Computed values

crystal, space group, system, theory, result
Sr3As2, P-3m1, "(0001) surface, 20.2 Å film", DFT-PBEsol, surface formation energy 0.43 J/m^2
alpha-Ta5Si3, I4/mcm, "Pb substituting for Si (9-fold site), 16.7% Pb", DFT (r2SCAN), unit cell dimension a 6.646 angstrom; lattice constant c 12.02 angstrom; average distance from the impurity site to the 9 nearest atoms 2.754 angstrom; lattice volume change on a per-atom basis 5.080 %